Calculated properties

Crystal; Symmetry; Method; Remark; Heat of formation [eV per atom]
Y2HfIn3; No. 123; r²SCAN; -; -0.45
MoSeTe; No. 186; MS-B86bl; doubtful: it includes the strain energy of another functional's geometry; -0.24
Nb2VMo; Fm-3m; MACE-MPA-0 (machine-learned potential); -; -0.04
Ta2Nb2MoP5; No. 187; GGA-PBEsol; -; -0.99